Calculated properties

Calculations on V7Rh6 in No. 166 with PBEsol+DMFT yield a max. long-lived d moment (PM state) of 0.980 μB, a largest unscreened (instantaneous) d-shell local moment of 2.189 μB and a mass enhancement m*/m of 1.599.
With PBEsol+DMFT, we obtain for SrNi2P2 in No. 139 a max. long-lived d moment (PM state) of 0.063 μB, a largest unscreened (instantaneous) d-shell local moment of 1.002 μB and a mass enhancement m*/m of 1.189.
With PBEsol+DMFT, we obtain for Cu3InSe6 in No. 65 a max. long-lived d moment (PM state) of 0.007 μB, a largest unscreened (instantaneous) d-shell local moment of 0.301 μB and a mass enhancement m*/m of 1.001.
Calculations on AgMnTiTe4 in No. 74 with PBEsol+DMFT yield a max. long-lived d moment (PM state) of 3.619 μB and a largest unscreened (instantaneous) d-shell local moment of 3.763 μB.
Calculations on AuNi2VS4 in No. 111 with PBEsol+DMFT yield a max. long-lived d moment (PM state) of 0.399 μB, a largest unscreened (instantaneous) d-shell local moment of 1.772 μB and a mass enhancement m*/m of 1.805.
With PBEsol+DMFT, we obtain for Mn4Ni5 in No. 139 (+3% biaxial strain in the (001) plane) (remark: not the ground state) a max. long-lived d moment (PM state) of 3.306 μB and a largest unscreened (instantaneous) d-shell local moment of 3.520 μB.
Calculations on Co2Pd2Cu3 in No. 44 (+1% uniaxial strain along [100]) with PBEsol+DMFT yield a max. long-lived d moment (PM state) of 1.717 μB and a largest unscreened (instantaneous) d-shell local moment of 1.891 μB.
Calculations on Mn2GeSe4 in No. 121 (-1.6% uniaxial strain along [001]) with PBEsol+DMFT yield a max. long-lived d moment (PM state) of 4.703 μB and a largest unscreened (instantaneous) d-shell local moment of 4.735 μB.
With PBEsol+DMFT, we obtain for Ni5Co2Sn in No. 139 a max. long-lived d moment (PM state) of 1.206 μB, a largest unscreened (instantaneous) d-shell local moment of 1.734 μB and a mass enhancement m*/m of 2.626.
With PBEsol+DMFT, we obtain for VMoNi14 in Imm2 a max. long-lived d moment (PM state) of 0.290 μB, a largest unscreened (instantaneous) d-shell local moment of 1.921 μB and a mass enhancement m*/m of 1.713.
With PBEsol+DMFT, we obtain for lead ferrotantalate in No. 25 (+2% uniaxial strain along [001], other dimensions held) (remark: not the ground state) a max. long-lived d moment (PM state) of 4.684 μB and a largest unscreened (instantaneous) d-shell local moment of 4.713 μB.
With PBEsol+DMFT, we obtain for MoW2C in No. 63 a max. long-lived d moment (PM state) of 0.072 μB, a largest unscreened (instantaneous) d-shell local moment of 1.742 μB and a mass enhancement m*/m of 1.039.
With PBEsol+DMFT, we obtain for Ca2TiRh3 in R-3m a max. long-lived d moment (PM state) of 0.183 μB, a largest unscreened (instantaneous) d-shell local moment of 1.607 μB and a mass enhancement m*/m of 1.133.
Calculations on Zr2PtNi in No. 38 with PBEsol+DMFT yield a max. long-lived d moment (PM state) of 0.026 μB, a largest unscreened (instantaneous) d-shell local moment of 1.046 μB and a mass enhancement m*/m of 1.049.
Calculations on Cd2LaRh in Cmcm (+2% uniaxial strain along [010]) with PBEsol+DMFT yield a max. long-lived d moment (PM state) of 0.039 μB, a largest unscreened (instantaneous) d-shell local moment of 1.089 μB and a mass enhancement m*/m of 1.036.
Calculations on CrFe2Te4 in No. 8 (on the lattice of CrV2Te4) with PBEsol+DMFT yield a max. long-lived d moment (PM state) of 3.290 μB and a largest unscreened (instantaneous) d-shell local moment of 3.542 μB.
Calculations on NiOBr in Pmmn with PBEsol+DMFT yield a max. long-lived d moment (PM state) of 0.863 μB, a largest unscreened (instantaneous) d-shell local moment of 1.479 μB and a mass enhancement m*/m of 3.022.
With PBEsol+DMFT, we obtain for Rb2NbBr4I2 in I4/mmm a max. long-lived d moment (PM state) of 0.951 μB and a largest unscreened (instantaneous) d-shell local moment of 1.698 μB.
With PBEsol+DMFT, we obtain for MnIr4CuGa2 in P4/mmm a max. long-lived d moment (PM state) of 3.586 μB and a largest unscreened (instantaneous) d-shell local moment of 3.753 μB.
With PBEsol+DMFT, we obtain for Ni2AgCu3Al2 in No. 160 a max. long-lived d moment (PM state) of 0.073 μB, a largest unscreened (instantaneous) d-shell local moment of 0.956 μB and a mass enhancement m*/m of 1.194.
With PBEsol+DMFT, we obtain for Ba2LuRuO6 in No. 123 (on the lattice of Sr2LuRuO6) a max. long-lived d moment (PM state) of 2.144 μB and a largest unscreened (instantaneous) d-shell local moment of 2.511 μB.
Calculations on Mn4Fe3Ni in No. 115 with PBEsol+DMFT yield a max. long-lived d moment (PM state) of 1.295 μB, a largest unscreened (instantaneous) d-shell local moment of 2.404 μB and a mass enhancement m*/m of 2.219.
Calculations on MgTi2C in No. 166 with PBEsol+DMFT yield a max. long-lived d moment (PM state) of 0.078 μB, a largest unscreened (instantaneous) d-shell local moment of 1.589 μB and a mass enhancement m*/m of 1.105.
With PBEsol+DMFT, we obtain for La3Ni2S6 in No. 139 a max. long-lived d moment (PM state) of 0.425 μB, a largest unscreened (instantaneous) d-shell local moment of 1.018 μB and a mass enhancement m*/m of 1.872.